Calculated properties

PBEsol on rescaled r2SCAN geometries run on CoSi (P213), free-standing (111) slab, 0.76 nm thick,, 12-layer film with dissimilar terminations: Co on top, cut 0.71 Å above the Si layer below it, 3 Cl/nm² adsorbed as an ordered layer on the top surface (remark: not checked against measurements) finished: [E(slab + n Cl) − E(slab) − (n/2) E(Cl2)]/n without ZPE = -1.77 eV